Calculations on the gas-phase formation of Ru(SiH₃)Cl(CO)₃ and SiH₃Cl from RuCl₂(CO)₃ and Si₂H₆ by silylation with r²SCAN-D4//ωB97X-D3(BJ) (remark: not checked against measurements) yield a Δ‡H at 298 K (singlet PES, referenced to separated reactants) of -5.7 kJ/mol. Calculations on the gas-phase reaction between SiH$_4$ and GeH$_2$ yielding the insertion product GeH$_3$SiH$_3$ with CCSD(T)//ωB97X-D3(BJ) (remark: the same calculation in ωB97M-V missed its lab check on activation energies; its basis overbinds saddles with such heavy atoms, so the barrier is probably too low) yield a Δ‡H at 298 K (singlet PES, referenced to separated reactants) of -18.8 kJ/mol. Calculations on the gas-phase reaction Al(dmap)I2 → Al(CH3)I2 + CH3N(CH3)CH2CHO (dmap: 1-dimethylamino-2-propoxide) with r²SCAN+rVV10//PBE0-D3(BJ) (remark: the same calculation in ωB97M-V missed its lab check on main-group barriers; the saddle lies below the separated products) yield an enthalpy barrier at 298 K for one step of 265.7 kJ/mol. Calculations on the gas-phase reaction Al(CH3CH(CH2)CH3)2(acac) → AlH(CH3CH(CH2)CH3)(acac) + CH3C(CH2)CH3 (acac: acetylacetonate) with CCSD(T)//PBE0-D3(BJ) (remark: the same calculation in ωB97M-V missed its lab check on main-group barriers) yield an enthalpy barrier at 298 K for one step of 205.1 kJ/mol. Calculations on the gas-phase abstraction Ir(MeCp)(cod) + CH3 → Ir(cyclo[C(CH2)CHCHCHCH])(cod) + CH4 (cod: 1,5-cyclooctadiene) with PW6B95-D3(BJ)//ωB97X-D3(BJ) (remark: the same calculation in ωB97M-V missed its lab check on activation energies) yield an enthalpy of the doublet transition state relative to the separated reactants at 298 K of 31.1 kJ/mol. Calculations on the gas-phase reaction RhCp(chd) + NH3 → Rh(NH2)(chd) + CpH (chd: 1,3-cyclohexadiene) with ωB97M(2)//ωB97M-V (remark: not checked against measurements; the saddle lies below the separated products; the barrier from the reactants' complex may be much higher) yield a one-step activation enthalpy at 298 K relative to the separated reactants of 176.1 kJ/mol. Calculations on the gas-phase reaction SiCl3(CH2CH2CH3) + SiH3OSiOSiH3 → SiCl(OSiH3)2(SiCl2(CH2CH2CH3)) (second reactant: a molecular model of a twofold Si, which is a silylene; surface modeled: silica) with ωB97M-V//ωB97X-D3(BJ) (remark: not checked against measurements) yield a Δ‡H at 298 K (singlet PES, referenced to separated reactants) of 53.2 kJ/mol. With PBE0-D3(BJ), we obtain for the gas-phase reaction TaHCl4 → TaCl3 + HCl (remark: not checked against measurements; the saddle lies below the separated products) a one-step enthalpic barrier at 298 K of 241.2 kJ/mol and a one-step entropy change on activation at 298 K and 1 bar of 20 J/(mol K). Calculations on the gas-phase reaction ZrEt4 → ZrHEt3 + C2H4 with PBE0-D3(BJ)//ωB97M-V (remark: not checked against measurements; the saddle lies below the separated products) yield a one-step enthalpic barrier at 298 K of 102.1 kJ/mol. With r²SCAN-D4//ωB97M-V, we obtain for the gas-phase reaction TiCp2Me2 + H2 → TiCp2HMe + CH4 (remark: not checked against measurements) a one-step activation enthalpy at 298 K relative to the separated reactants of 84.0 kJ/mol. Calculations on the gas-phase reaction SnH3(vinyl) → SnH2 + C2H4 with CCSD(T)//PBE0-D3(BJ) (remark: not checked against measurements) yield a one-step enthalpic barrier at 298 K of 219.7 kJ/mol. Calculations on the gas-phase reaction SiH2(NEt2)2 + HF → SiH2F(NEt2) + HNEt2 with ωB97M(2)//PBE0-D3(BJ) (remark: not checked against measurements; the barrier from the reactants' complex may be much higher) yield a one-step activation enthalpy at 298 K relative to the separated reactants of 7.4 kJ/mol.